Simulation summary

formula; theory; remark; result
the gas-phase oxidative addition Ir(CH2CHCH2)(CO)3 + SiH2Cl2 → Ir(CH2CHCH2)(SiH2Cl)Cl(CO)3; transition-state theory with Eckart tunneling on PW6B95-D3(BJ)//ωB97X-D3(BJ); "the same calculation in ωB97M-V missed its lab check on rates; may be far slower at low pressure"; "log10 k at 100 °C (high-pressure limit, k in cm³ molecule⁻¹ s⁻¹) -31.0; log10 k at 200 °C (high-pressure limit, k in cm³ molecule⁻¹ s⁻¹) -27.6; log10 k at 300 °C (high-pressure limit, k in cm³ molecule⁻¹ s⁻¹) -25.4; log10 k at 400 °C (high-pressure limit, k in cm³ molecule⁻¹ s⁻¹) -23.8"
gaseous MgCl(NEtMe); PBE0-D3(BJ); -; "dipole moment 2.56 D; energy of the highest-lying occupied molecular orbital -5.72 eV; calculated ΔE_HOMO-LUMO 4.70 eV; ZPVE 289.7 kJ/mol; standard molar entropy S°_m(298 K) 384 J/(mol K); strongest infrared absorption peak, harmonic wavenumber 2945 cm^-1"